OH-terminated amorphous Al2O3 (7.2 OH nm⁻²), C atom (in a molecule with no bond to the surface; bonded to 3 H and C; one of 2 alike) of intact adsorbed SiMe3(NEt2), coverage = 0.90/nm2 / PBEsol ΔSCF on r2SCAN+rVV10 geometries (remark: not checked against measurements; one small patch, and a learned potential made the glass; the surface is metastable, as it has a lower form) / core-level C 1s binding-energy shift (relative to C bonded to 3 H and C in gaseous SiMe3(NEt2)) -0.50 eV